HSE gives YScSi3Ge3 (C2/m) a density of states within about 0.4 eV of the Fermi energy of 0.298 states/eV per atom and a mixing energy relative to Y2Si3Ge3 and Sc2Si3Ge3 in the C2/m structure of 16.92 meV per atom. r²SCAN predicts that HfZr2TiS4O4 (C2) has an E_form of -2.44 eV atom⁻¹. r²SCAN gives Pb substituting for Bi in YAuBi2 (P4/mmm) (1 in 16) a density of states within about 0.4 eV of the Fermi energy of 0.456 states/eV per atom. HSE12s predicts that a (001)-oriented surface of intermetallic Ba8AuIn2 (C2/m) (7.6 Å film) (remark: doubtful: it includes the strain energy of another functional's geometry) has a specific surface energy of 0.46 J/m2.